Calculations on the (100) surface plane of Sc-W-Ru compound Sc5WRu6 (Cmmm, No. 65) (Sc5WRu6 termination above Sc5WRu6) with r2SCAN yield a surface energy of 2.28 J/m2.